{"formula": "triclinic Zn5HgTe6", "sg": "#1", "xc": "PET-OMAD-S (machine-learned potential)", "remark": "without LO-TO splitting", "highest zone-center phonon [cm⁻¹]": 199}
{"formula": "Sn5STe4", "sg": "R-3m", "xc": "DFT (PBEsol)", "volume [Å³ per atom]": 29.4}
{"formula": "tetragonal ZnGa2GeN4", "sg": "#121", "xc": "DFT (PBEsol)", "volume [Å³ per atom]": 11.3}
{"formula": "tetragonal Fe4IrCoSi2", "sg": "#115", "xc": "DFT-LDA", "remark": "doubtful", "magnetocrystalline anisotropy (positive for an easy axis) [meV/atom]": -0.091, "magnetocrystalline anisotropy per volume (positive for an easy axis) [MJ/m³]": -1.337}
{"formula": "monoclinic CoCu11", "sg": "#12", "case": "biaxial ε∥ = +1.5%, (010) plane", "xc": "r2SCAN meta-GGA", "magnetic moment [μB per atom]": 0.16}
{"formula": "Sr2Zn2GeSn", "sg": "P-6m2", "xc": "HSE12s", "elastic constant C33 [GPa]": 55.10, "elastic constant C44 [GPa]": 31.34, "Poisson's ratio (Hill average)": 0.183, "longitudinal speed of sound in a polycrystal [km/s]": 4.188, "transverse speed of sound in a polycrystal [km/s]": 2.608, "elastic Debye temperature [K]": 285.7}
{"formula": "Mg3CdZn3O7", "sg": "R3m", "case": "+2.4% biaxial strain in the (0001) plane, other dimensions held", "xc": "DFT (PBEsol)", "hole mass (harmonic mean over directions) [m_e]": 0.588, "energy relative to the unstrained cell [meV/atom]": 11.76, "mean in-plane stress, positive in tension [GPa]": 6.260}
{"formula": "monoclinic SrLaAgSe3", "sg": "#12", "xc": "HSE06 hybrid DFT", "volume [Å³ per atom]": 28.2}
{"formula": "EuPt2C", "sg": "P6222", "xc": "PBE+U", "volume [Å³ per atom]": 17.1}
{"formula": "tetragonal Fe3InCd2", "sg": "#123", "xc": "DFT-LDA", "remark": "without LO-TO splitting", "highest zone-center phonon [cm⁻¹]": 240}
{"formula": "orthorhombic Co3NP", "sg": "#63", "xc": "MACE-MPA-0 (machine-learned potential)", "shear modulus (Hill average) [GPa]": 41.19, "Young's modulus (Hill average) [GPa]": 111.0, "Poisson's ratio (Hill average)": 0.348, "longitudinal speed of sound in a polycrystal [km/s]": 4.773, "transverse speed of sound in a polycrystal [km/s]": 2.307, "elastic Debye temperature [K]": 364.3}
{"formula": "triclinic C4H4N2O3", "sg": "#2", "case": "6 GPa", "xc": "rVV10", "electron effective mass [electron masses]": 1.71}
{"formula": "tetragonal Ru4CuAl5", "sg": "#123", "case": "uniaxially strained by -1.5% along [100]", "xc": "PET-OMAD-S (machine-learned potential)", "energy relative to the unstrained cell [meV/atom]": 1.721, "uniaxial stress, positive in tension [GPa]": -2.854}
{"formula": "monoclinic HfAl2F8", "sg": "#12", "case": "constrained to the HfGa2F8 lattice", "xc": "GW (G0W0@r²SCAN)", "calculated band gap [eV]": 6.03}
{"formula": "rhombohedral Sc4AuAg2In", "sg": "#166", "xc": "r2SCAN meta-GGA", "elastic constant C33 [GPa]": 170.1, "elastic constant C44 [GPa]": 30.46, "Poisson's ratio (Hill average)": 0.330, "longitudinal speed of sound in a polycrystal [km/s]": 4.375, "transverse speed of sound in a polycrystal [km/s]": 2.201, "elastic Debye temperature [K]": 269.1}
{"formula": "monoclinic YCuTe2", "sg": "#12", "xc": "PET-OMAD-S (machine-learned potential)", "volume [Å³ per atom]": 26.5}
{"formula": "monoclinic Cd5Hg2STe6", "sg": "#8", "case": "biaxial ε∥ = -2.4%, (001) plane", "xc": "GW (G0W0@r²SCAN)", "calculated band gap [eV]": 0.94}
{"formula": "hexagonal MoReTe4", "sg": "#187", "xc": "LAK", "density of states within about 0.2 eV of the Fermi level [states/eV per atom]": 0.606}
{"formula": "C6H16O14", "sg": "P-1", "xc": "evGW0@r²SCAN", "calculated smallest direct gap [eV]": 8.555}
{"formula": "tetragonal AgCuMgSiS4", "sg": "#82", "xc": "PET-OMAD-S+D3(BJ) (machine-learned potential)", "formation energy [eV per atom]": -0.76}
{"formula": "monoclinic Ni6AgCu", "sg": "#12", "xc": "SevenNet-0 (machine-learned potential)", "lowest optical phonon at the zone centre (negative if imaginary) [cm⁻¹]": 94.29}
{"formula": "rhombohedral MnPtTe", "sg": "#160", "case": "uniaxially strained by -0.5% along [1-100]", "xc": "HSE06 hybrid DFT", "calculated band gap [eV]": 0.00}
{"formula": "Mg3La3Pt2Zn", "sg": "P-62m", "xc": "PET-OMat-S (machine-learned potential)", "lowest optical phonon at the zone centre (negative if imaginary) [cm⁻¹]": 65.54}
{"formula": "AlGeTaO6", "sg": "P42nm", "case": "+3% uniaxial strain along [001]", "xc": "HSE06 hybrid DFT", "volume [Å³ per atom]": 10.1}
{"formula": "monoclinic V9Nb2", "sg": "#12", "xc": "BEEF-vdW", "density of states within about 0.4 eV of the Fermi level [states/eV per atom]": 1.615}
{"formula": "orthorhombic YZnAl", "sg": "#44", "xc": "r2SCAN meta-GGA", "volume [Å³ per atom]": 20.4}
{"formula": "Na3CrI6", "sg": "P-31c", "xc": "DFT-LDA", "remark": "doubtful: it includes the strain energy of another functional's geometry", "formation energy [eV per atom]": -1.19}
{"formula": "monoclinic MnFe6", "sg": "#12", "xc": "MACE-MPA-0 (machine-learned potential)", "remark": "not the ground state", "lowest optical phonon at the zone centre (negative if imaginary) [cm⁻¹]": 97.12}
{"formula": "ScU3Cu8Si8", "sg": "I4mm", "xc": "r2SCAN meta-GGA", "magnetic moment [μB per atom]": 0.39}
{"formula": "tetragonal ordered Cs0.5Rb0.5CuF3", "sg": "#97", "case": "4 GPa", "xc": "MS-B86bl", "volume [Å³ per atom]": 15.2}
{"formula": "rhombohedral KTaO2", "sg": "#160", "xc": "DFT-LDA", "remark": "without LO-TO splitting", "highest zone-center phonon [cm⁻¹]": 638}
{"formula": "rhombohedral Ag4Co3IrTe8", "sg": "#166", "xc": "HSE06 hybrid DFT", "remark": "doubtful: it includes the strain energy of another functional's geometry", "formation energy [eV per atom]": -0.18}